Within DFT-r2SCAN, the (10-10) surface of MgAu2AgAl2 (P-3m1) (3.9 Å film) is found to have an average distance from each atom to its closest neighbor of 2.592 Å, a geometric slab thickness excluding atomic radii of 2.730 Å and a shortest interatomic distance of 2.524 Å.